| formula | case | method | remark | result |
|---|---|---|---|---|
| hexagonal ZnO (P63mc) with Si substituting for 2.78% of the Zn atoms (1.2×10²¹ cm⁻³) | neutral dopants in a periodic supercell, undoped r2SCAN lattice parameters, without SOC | TASK on r²SCAN geometries | the same calculation in HSE06 missed its lab check | optical effective mass along c (undoped host with as many electrons in rigid bands) 0.528 m_e; optical effective mass perpendicular to c (undoped host with as many electrons in rigid bands) 0.550 m_e |
| amorphous SiO2 with 4.1 OH per nm² | reaction O-H* + HfCp2Cl2 → O-Hf(C5H5)Cl2* + CpH (HfCp2Cl2 = dichlorobis(cyclopentadienyl)hafnium), 1.45 nm² cell | HSE06-D3(BJ)//r²SCAN+rVV10 | r2SCAN+rVV10 missed its lab check on barriers; a higher saddle may lie on the way; one patch of a glass that a learned potential made; the adsorbed and transition states count from slightly different forms of the surface; the slab has a lower form | activation barrier (from the adsorbed state) 1.63 eV |